First-principles data

Within r2SCAN, BaCuCrAs2 (I-4m2) is found to have a lattice constant a of 4.128 Å, a lattice constant c of 12.95 Å, a density of 6.061 g/cm³, a mean distance to the nearest neighbour of 2.673 Å and a mean distance from Ba to its 20 nearest neighbours of 3.749 Å.
YVOSe2 (C2/m) was studied in r2SCAN, where its lattice constant a equals 11.59 Å, its lattice constant b equals 3.682 Å, its lattice constant c equals 8.467 Å, its density equals 5.777 g/cm³, its mean distance to the nearest neighbour equals 2.331 Å and its β of the conventional cell equals 93.54 °.